Calculated properties

Compound; Symmetry; System; Theory; Remark; Result
Ga4RhRu5Mn2; Cm; -; DFT-PBEsol; not the ground state; net magnetic moment 0.43 μB per atom
CoCrLiIO6; R3; -; MACE-MPA-0 (machine-learned potential); doubtful: it relaxed to a cell whose proportions differ from the given one's by over 8%; "shear modulus (Hill average) 36.43 GPa; Young's modulus (Hill average) 95.94 GPa; elastic constant C11 195.1 GPa; elastic constant C12 73.02 GPa; elastic constant C13 42.46 GPa; elastic constant C33 115.9 GPa"
1T-titanium diselenide; -; Hf substitutional on Ti, doped with 25% hafnium; rVV10; -; density of states within about 0.4 eV of the Fermi level 0.353 states/eV per atom
GaInS3; Cc; -; PET-OMat-S+D3(BJ) (machine-learned potential); -; formation energy -0.69 eV per atom
ScTaRuIr; F-43m; neutral Sc vacancy, 32-atom cell, from the pure elements; DFT-PBEsol; -; formation energy 2.32 eV
MoW7; R-3m; -; DFT-r2SCAN; -; density of states within about 0.4 eV of the Fermi level 0.440 states/eV per atom
BiSnIn2Au2; R3m; (11-20) surface plane, 4.6 Å thick layer; HSEsol; doubtful; work function 4.30 eV
Pd3Sc2Mg; P4/mmm; neutral Pd-site vacancy (next to 4 Mg, 6 Pd and 4 Sc), 24-site supercell; DFT-HSE06; -; density of states within about 0.4 eV of the Fermi level 0.449 states/eV per atom
Mn3MoTi2; -; (110) surface slab, roughly 8 Å in thickness, outermost Mn sites occupied by Co; DFT-HSE06; -; density of states within about 0.2 eV of the Fermi level 0.510 states/eV per atom
K4Cu2SbBi; Amm2; Se substituting for Sb, 1 in 4; DFT-PBEsol; doubtful; substitution energy -0.63 eV
CuNi3; R-3m; (11-20) surface plane, 6.2 Å thick layer; DFT-HSE06; -; net magnetic moment 0.65 μB per atom
YPtAg2; I4/mmm; In substituting for Ag, 1 in 18; r2SCAN+SOC; doubtful: it includes the strain energy of another functional's geometry; substitution energy -0.04 eV
Mg2SiO4; Fd-3m; Mn substituting for Si, 1 in 8; OFR2; -; "net spin moment of the cell 2.999 μB; largest spin moment on one atom 2.617 μB"
Ni6MgGe6; P6/mmm; -; r2SCAN+rVV10; -; calculated band gap 0.00 eV
CoRuV6; Pm-3; Cu substitutional on Co, substitution level 1/4; DFT-r2SCAN; -; substitution energy 0.64 eV
PbAgNa2Cl6; R3; neutral Cl-site vacancy (site 1 of 2), 30-site supercell; DFT-PBEsol; -; density of states within about 0.4 eV of the Fermi level 0.236 states/eV per atom